formula, space group, case, method, remark, result
polar o-phase (Pca21) Hf0.5Zr0.5O2 (101) film with 8 layers of metal ions and vacuum on both sides, -, "polar axis along c, alternating Hf and Zr planes, 1 OH⁻ adsorbed on the positive surface and 1 H⁺ on the negative surface per 37 Å² cell", one-shot HSE06 on r2SCAN+rVV10 orbitals and geometries, not checked against measurements, "surface energy σ (mean of both faces, relative to the crystal and free H2O at 0 K) 1.20 J m-2; energy with respect to the bulk monoclinic (P21/c) phase and isolated H2O at 0 K 410.1 meV per cation; bulk energy of the parent phase with respect to monoclinic P21/c bulk 66.1 meV per cation; total-energy change per pair of compensating surface charges, relative to the bare film, with H2O consumed (negative if favored) -2.780 eV"
"(0001)-cut slab of B4 (wurtzite, P63mc) AlN with 3 cationic layers and vacuum on both sides", -, "2×2 slab, F⁻ on the positive side and H⁺ on the negative side, each at a coverage of 3 per 33 Å²", one-shot HSE06 on r2SCAN+rVV10 orbitals and geometries, not checked against measurements, "surface energy σ (mean of both faces, relative to the crystal and free HF at 0 K) -0.07 J m-2; ΔE vs. bulk WZ (P63mc) + free HF at 0 K -22.8 meV per cation"
a free-standing (010) film of 6 cation layers cut from polar orthorhombic (Pca21) ZrO2, -, "polar axis c, with 1 × (O replaced by 2 F) on each face per 27 Å² cell", r2SCAN+rVV10, not checked against measurements, "surface energy σ (mean of both faces, relative to the crystal and free HF and H2O at 0 K) 0.50 J m-2; energy with respect to the bulk monoclinic (P21/c) phase and isolated HF and H2O molecules at 0 K 173.9 meV per cation; bulk energy of the parent phase with respect to monoclinic P21/c bulk 34.8 meV per cation; substitution energy per O replaced with 2 F, relative to the clean slab, with HF as reactant and H2O as by-product (negative if exothermic) -2.668 eV; vacuum-level difference ΔE_vac between the two sides (absolute value) 0.00 eV; change in ionization potential relative to the bare film (from the bulk VBM, averaged over both surfaces) 1.21 eV"
"a free-standing (01-12) film of 3 cation layers cut from α (corundum, R-3c) Al2O3", -, "indexed on a 4.8 × 4.8 × 13.0 Å cell, bare", PBEsol on r2SCAN+rVV10 geometries, not checked against measurements, "surface energy σ (mean of both faces) 2.17 J m-2; energy relative to the bulk α (corundum, R-3c) phase 1098.1 meV per cation; vacuum-level difference ΔE_vac between the two sides (absolute value) 1.78 eV"
"freestanding (001)-oriented film of TiO2 in the α-PbO2 structure (Pbcn, 3 cation layers thick)", -, "clean slab, indexed to a 4.5 × 5.5 × 4.9 Å bulk cell", HSE06 on r2SCAN+rVV10 geometries, not checked against measurements, surface energy σ (mean of both faces) 1.31 J m-2; vacuum-level difference ΔE_vac between the two sides (absolute value) 0.00 eV
ruthenium aluminide (RuAl), Pm-3m, "(2 2 -1) face, vicinal of (110), no reconstruction, 2nd-lowest-energy step termination at mid-range μ in PBEsol, lowest CN = 7 (Ru), Al step excess of −0.5 atoms per period over bulk and terrace contributions", DFT (PBEsol), not checked against measurements, surface energy σ (chemical potentials midway between the pure elements' limits) 3.39 J m-2
a free-standing (100) film of 6 cation layers cut from antipolar orthorhombic (Pbca) HfO2, -, "indexed on a 10.0 × 5.2 × 5.0 Å cell, with 1 HCl taken up on each face per 26 Å² cell", one-shot HSE06 on r2SCAN+rVV10 orbitals and geometries, not checked against measurements, "surface energy σ (mean of both faces, relative to the crystal and free HCl at 0 K) 0.79 J m-2; energy with respect to the bulk monoclinic (P21/c) phase and isolated HCl at 0 K 272.9 meV per cation; bulk energy of the parent phase with respect to monoclinic P21/c bulk 56.9 meV per cation; mean HCl uptake energy per molecule, relative to the adsorbate-free film (negative if downhill) -1.917 eV"
freestanding (101)-oriented rutile GeO2 (P42/mnm) film 6 cation layers thick, -, bare surfaces, r2SCAN on r2SCAN+rVV10 geometries, not checked against measurements, surface energy σ (mean of both faces) 1.79 J m-2; total energy minus that of the bulk rutile (P42/mnm) phase 431.6 meV per cation; vacuum-level difference ΔE_vac between the two sides (absolute value) 0.01 eV